optB88-vdW//r²SCAN+rVV10 predicts that the reaction MoCl5 → MoCl4* + Cl* at a full inhibitor layer of diethyl disulfide (bound by Et2S2 → 2 C2H5S*; 2.6 per nm²) on Mo (110), bare (1.54 nm² surface unit cell) (remark: not checked against measurements; the inhibitors move aside, over an unknown barrier) has an E(adsorbed products) − E(separated reactants) of -4.37 eV.
rev-vdW-DF2 gives the surface step CHCHCHCHC* + O* → CCHCHCHC* + OH* on the (10-15) face of ruthenium (remark: not checked against measurements) an energy change of the surface reaction, each species adsorbed on its own of -0.33 eV.